Simulation summary

Hf6 In2 Mo3 Tl1 in Cmmm, #65; LAK (remark: doubtful: it includes the strain energy of another functional's geometry); enthalpy of mixing ΔH_mix from the P4/mmm end members Hf2MoIn and Hf2MoTl: 1.773 meV per atom